With LDA on r²SCAN+rVV10 geometries, we obtain for a free-standing (101) film of 8 cation layers cut from polar orthorhombic (Pca21) HfO2 (polar axis c, with 1 H2O taken up on each face and 1 × (H⁺ taken off on the positive face and H⁺ added on the negative face) per 36 Å² cell) (remark: not checked against measurements) a surface energy (mean of both faces, relative to the crystal and free H2O at 0 K) of 0.94 J/m², an energy relative to the bulk monoclinic (P21/c) phase and free H2O at 0 K of 316.8 meV per cation, an energy of the crystal that it was cut from relative to the bulk monoclinic (P21/c) phase of 48.6 meV per cation and an energy change from the bare film (per cell, taking up H2O, negative if favorable) of -5.732 eV.